First-principles data

trigonal YLaCN₂O₂ [P3m1] | mBEEF | calculated band-gap energy 4.42 eV
cubic Al₂RuHf [F4̄3m] | DFT (LDA) (remark: doubtful: the gap is so narrow that the bands may be crossed or inverted) | calculated band-gap energy 0.09 eV
Ti2ZnIn [P4/mmm] | DFT-HSE06 | calculated band-gap energy 0.00 eV
RuO4 [I-42m], at 1.5 GPa | vdW-DF-C09 | calculated band-gap energy 1.86 eV